Computed values

orthorhombic Cl₄HfN₄Ti₃ (Cmm2, no. 35) by PET-OMAD-S+D3(BJ) (machine-learned potential) (remark: without LO-TO splitting) => highest zone-center phonon frequency 814 cm⁻¹